First-principles data

PtHfSi (space group No. 62) / DFT (r2SCAN) / shear modulus 110 GPa / Young's modulus 281 GPa
NaLu2CuSe4 (space group R3m) / hybrid DFT (HSE06) / calculated least direct gap 2.43 eV / calculated band gap with spin-orbit coupling 1.76 eV
Ni48Ti16C (space group No. 225), spin polarization neglected / DFT (r2SCAN) / volume 11.3 Å³/atom
Cu4Ba3P2(11-26) (space group No. 164) / r2SCAN+rVV10 / work function 2.57 eV
Ir2Ba7O13 (space group No. 2) / DFT (r2SCAN) / energy above competing phases 26 meV/atom
Ba9Sb2Te6 (space group No. 148) / r2SCAN+rVV10 / net magnetic moment 0.00 μB/atom
ThSiS4(100) (space group No. 142) / DFT (r2SCAN) / surface energy 0.38 J/m2
BaC6 (space group No. 194) / r2SCAN+rVV10 / volume 12.1 Å³/atom
Cu7Se4 (space group P-3m1) / DFT (r2SCAN) / bulk modulus 33 GPa
B1 SrO / HSEsol / calculated least direct gap 4.75 eV / calculated band gap with spin-orbit coupling 4.66 eV / density 5.18 g/cm³ / energy above competing phases -803 meV/atom; vs lab value: smallest direct gap = 5.79 eV (NaCl structure, 2 K, at X), band gap = 5.8 eV, density = 5.1 g/cm³ (cubic, 298 K)
VPt3 (space group Pm-3m) / DFT (r2SCAN) / shear modulus 116 GPa / Young's modulus 302 GPa
Sc3B4Sb (space group No. 187) / DFT (r2SCAN) / net magnetic moment 0.00 μB/atom